Computed values

bare W(110) surface, surface W atom (bonded to 10 W, and to Al of the adsorbate; level with the adsorbate-free surface's top heavy atom) beside intact adsorbed AlMe2(OiPr), coverage 0.88 per nm² by r2SCAN+rVV10 (remark: at best metastable, as a reacted form is lower) -> minimum W–W bond length 2.66 Å, maximum W–W bond length 3.18 Å, substrate–adsorbate bond distance d(W–Al) 2.77 Å